Computed values

| Compound | Case | Theory | Remark | Q_Bader of F (final state, incl. core-hole charge) [e] | Change in adsorbate Bader electron population from the ground state to the core-hole state (overestimates electron transfer) |
|---|---|---|---|---|---|
| clean m-HfO2(001) | F atom (bonded to N, and to Hf of the surface) of intact adsorbed NF3, surface coverage 0.95 nm⁻² | r2SCAN on r2SCAN+rVV10 geometries | the surface is metastable, as it has a lower form; at best metastable, as a reacted form is lower; less sure, as electrons probably drifted into a level that the hole pulls down | 0.08 | 0.33 |